First-principles data

Task: estimate the r2SCAN meta-GGA result for P incorporated on the O sublattice in BiRuO3 in R3c (P doping level: 16.7%).
Answer: density of states within about 0.4 eV of the Fermi level 0.515 states/eV per atom

Q: What does r2SCAN meta-GGA give for a neutral C interstitial in SbAs in R3m (32-atom cell)?
A: The density of states within about 0.4 eV of the Fermi level is 0.226 states/eV per atom.